When trigonal ReFePt [P3m1] is calculated with PBEsol (remark: not the ground state; without LO-TO splitting), the highest zone-center phonon frequency is 273 cm-1.